[r2SCAN] TiNbF6 (space group No. 225), neutral titanium antisite on the niobium site, simulation box of 32 atoms: computed E_gap (HOMO-LUMO) = 0.000 eV
[SG4] Ga2AlP2As (space group P3m1), S substituting for P (site 3 of 4), 1 in 12: computed E_gap (HOMO-LUMO) = 0.000 eV
[r2SCAN] SrNb2V2O11 (space group Cm), Sn substituting for V (site 1 of 2), 1 in 4: computed E_gap (HOMO-LUMO) = 0.636 eV
[PBEsol] Sr2TiPbO6 (space group P21/c), N substituting for O (site 2 of 3), 1 in 24: computed E_gap (HOMO-LUMO) = 0.447 eV